Computed values

With r²SCAN+SOC, we obtain for the (001) surface of PdAu2Cu2Zn2 (C2/m) (6.3 Å film) (remark: doubtful: it includes the strain energy of another functional's geometry) a surface energy of 1.46 J/m2.

With PBEsol+D3(BJ), we obtain for HNa2PZn (P21/m) (remark: doubtful: it includes the strain energy of another functional's geometry) an energy of formation of -0.33 eV/atom.

With GW (G0W0 from PBE), we obtain for Sr incorporated on the Ba sublattice (Sr_Ba) (site 2 of 2) in Ba3HfO9Sn2 (P-3m1) (1 in 9) a calculated widest gap near the Fermi level of 4.190 eV and a calculated gap between filled and empty levels of 4.190 eV.

Calculations on the (11-20) facet of ordered AlP0.5As0.5 (R-3m) (7.2 Å film) with SCAN+rVV10 (remark: doubtful: it includes the strain energy of another functional's geometry) yield a surface energy of 0.81 J/m2.

Calculations on the neutral Sc vacancy (V_Sc) (site 2 of 2) in Ag3O8PdSc3 (C2/m) (30-atom cell) with r²SCAN yield a mean outward shift of the defect site's first shell of neighbours of 0.197 Å and a largest shift of a host atom of 0.308 Å.

With HSE06, we obtain for the (001) facet of Ag2Au3In (P2/m) (19.2 Å film) a density of states within about 0.2 eV of the Fermi level of 0.248 states/eV per atom.

With HSE06, we obtain for the (100) facet of N4Sc4Zr (I4/m) (10.7 Å film) (remark: doubtful: it includes the strain energy of another functional's geometry) a surface energy of 1.98 J/m2.

Calculations on VMo8 (I4/mmm) with SevenNet-0 (machine-learned potential) yield a bulk modulus of 245 GPa.

With HSE06, we obtain for Hf2N4NbZr (Pmm2) a density of states within about 0.4 eV of the Fermi level of 0.275 states/eV per atom.

Calculations on Al2CdIr2MgRh2 (P-4m2) with r²SCAN yield a density of 11.24 g/cm³, a mean distance to the nearest neighbour of 2.643 Å, a mean distance from Mg to its 8 nearest neighbours of 2.631 Å and a mean distance from Cd to its 8 nearest neighbours of 2.681 Å.

Calculations on In2Ni9Sc (R-3m) with r²SCAN+rVV10 yield a density of states within about 0.4 eV of the Fermi level of 0.927 states/eV per atom, a spin polarisation near the Fermi level of -39.65 % and a largest spin moment on one atom of 0.474 μB.

Calculations on a (110) film of La4Sc (about 8 Å thick ({100} on the underlying cubic axes)) with vdW-DF3-opt2 yield a work function of 3.16 eV.

Calculations on the neutral Al vacancy (V_Al) in Al4CoNi2Pt (I4/mmm) (32-atom cell, from the pure elements) with LDA (remark: doubtful: it includes the strain energy of another functional's geometry) yield a defect formation energy of 2.53 eV.

Calculations on the (010) facet of PtSc2Sn (P21/m) (4.4 Å film) with PBEsol yield a calculated band gap of 0.00 eV.

With PBEsol, we obtain for the (10-10) surface of ZrPd4Al3 (R-3m) (6.3 Å film) a surface energy of 1.77 J/m2.

Calculations on Ag incorporated on the Rh sublattice (Ag_Rh) in Co2Nb2Rh (P4/mbm) (1 in 6) with SG4 yield a density of states within about 0.4 eV of the Fermi level of 0.805 states/eV per atom.

With LDA, we obtain for HgN2 (C2/m) a mean electron mass of 0.14 m_e.

With r²SCAN, we obtain for neutral Nb on the W site (Nb_W) in Mo5NbW2 (I4/mmm) (32-atom cell, from the pure elements) a defect formation energy of -0.32 eV.

Calculations on S incorporated on the As sublattice (S_As) (site 2 of 2) in As3Ga4In4Sb5 (P1) (1 in 6) with HSE06 (remark: doubtful) yield a substitution energy of 0.45 eV.

With rVV10, we obtain for NbMn2S6 (C2/m) a volume of 18.7 Å³/atom.

Calculations on Na substituting for Mg in MgO (Fm-3m) (1 in 16) with LDA yield a substitution energy of 4.77 eV.

With OFR2, we obtain for Cd5RuTe6 (P1) (close pair) a calculated gap between filled and empty levels of 0.000 eV.

With SOGGA, we obtain for O2V (I4/m) a density of states within about 0.4 eV of the Fermi level of 0.487 states/eV per atom, a spin polarisation near the Fermi level of 89.93 % and a largest spin moment on one atom of 1.023 μB.

With optB88-vdW, we obtain for Ge2Hg3Te8Zn (C2) (remark: doubtful: it includes the strain energy of another functional's geometry) an energy of mixing from Hg2GeTe4 and Zn2GeTe4 in the I-4 structure of 8.228 meV/atom.